DFT results

Pb2SnTiO6 (P4mm) by HSE06 -> theoretical band-gap energy 3.50 eV
In1 Na1 Te2 (No. 140), P = 1 GPa by PBEsol+D3(BJ) -> effective mass of electrons 0.23 m₀
HfSi4C5 (I-4m2) by PBEsol -> atomic volume 11.3 Å³/atom
ordered Zr0.25Hf0.75S2, 2D form, constrained to the ZrPb3S8 lattice by PBE -> electron affinity 5.06 eV
ordered Ge0.5Si0.5O2 (No. 4) by SevenNet-l3i5 (machine-learned potential) -> atomic volume 15.5 Å³/atom
Al3 B8 Mg1 (No. 69) by LDA (remark: doubtful: it includes the strain energy of another functional's geometry) -> formation energy -0.08 eV/atom
Mo1 Se4 Sn1 (No. 187) by rev-vdW-DF2 -> formation energy -0.28 eV/atom
Cl1 In2 P1 (No. 31) by MACE-MPA-0 (machine-learned potential) -> G_H 18.94 GPa, VRH Young's modulus 49.16 GPa, Poisson's ratio ν_H in the Hill approximation 0.298, longitudinal wave speed c_L in a polycrystal 3.705 km s⁻¹, transverse sound velocity v_t of the polycrystalline aggregate 1.988 km s⁻¹, Debye temperature from elastic constants 224.1 K
HfFeCoNi (P4mm) by MACE-MPA-0 (machine-learned potential) (remark: without LO-TO splitting) -> highest optical phonon frequency at Γ 205 cm⁻¹
Mo4 Ni1 Zr9 (No. 194) by PBE -> magnetization M 0.00 μ_B/atom
CdHgS2 (P3m1), +1.6% biaxial strain in the (10-10) plane by LDA -> atomic volume 25.0 Å³/atom
TaMnP (P4/nmm) by PET-OMat-S (machine-learned potential) -> formation energy -0.73 eV/atom
Br6 Cr1 Rb3 (No. 139), P = 8 GPa by MACE-MPA-0 (machine-learned potential) -> atomic volume 32.0 Å³/atom
ordered Ta1.5Nb0.5O5 (No. 38), -3.6% equibiaxial strain in (001), other strain components zero by r2SCAN -> theoretical minimum direct band gap 3.582 eV
Co3 Pd1 (No. 12) by MACE-MPA-0 (machine-learned potential) -> G_H 93.07 GPa, VRH Young's modulus 238.1 GPa, Poisson's ratio ν_H in the Hill approximation 0.279, longitudinal wave speed c_L in a polycrystal 5.625 km s⁻¹, transverse sound velocity v_t of the polycrystalline aggregate 3.114 km s⁻¹, Debye temperature from elastic constants 448.1 K
Ba1 F4 Ni1 (No. 36) by PBE -> magnetization M 0.33 μ_B/atom